Simulation summary

r2SCAN run on amorphous form of InGaZnO4, Zn atom (bonded to 4 O; 3.89 Å from the defect) at an O vacancy holding one H (charge +1; as H on metal; the missing O was bonded to 1 In, 1 Ga and 1 Zn; nearest metals Ga at 1.7 Å, Zn at 2.1 Å, In at 2.3 Å, Zn at 2.8 Å and Zn at 3.0 Å) (remark: such values missed their lab check; a learned potential made the glass; the sign means little, as η is near 1) finished: QCC C_Q for Zn-67 = -25.8 MHz, ηQ = 0.99